ωB97M-V//ωB97X-D3(BJ) run on gas-phase dissociation MoMeCl3 → MoCl3 + CH3 (remark: not checked against measurements) finished: BDE at 0 K = 2.22 eV
r²SCAN-D4//ωB97X-D3(BJ) run on electron-impact dissociative attachment of RhOI gas forming RhO and I⁻ (remark: not checked against measurements) finished: 0 K thermochemical threshold energy = -0.48 eV
PBEsol on HSE06 geometries run on wurtzite AlN [P63mc], C on N's site next to a vacancy of N, charge -1, spin 1/2, about Cs symmetry finished: sum of Al atomic spin populations = 0.71 electrons, sum of C atomic spin populations = 0.00 electrons, sum of N atomic spin populations = 0.29 electrons
PBEsol at r²SCAN's lattice run on HZO (HfZrO4) [Pc, No. 7], H_i–V_O, polar orthorhombic phase, Hf and Zr in alternate (001) planes, charge -3, at a 3-fold site of O, C1 symmetry, local vibrational mode: the highest of 3 finished: vibrational wavenumber in the harmonic approximation using a cell with 96 sites and a single k point = 1539 cm-1